DFT results

Formula & Theory & Work of separation [J/m²] & Shortest distance across [Å] & Interface dipole [eV] \\
\hline
P3̄m1 BaMg₂P₂(0001) with a P4/nmm SnO(001) overlayer & r2SCAN+rVV10 & 0.438 & 2.98 & -0.0856 \\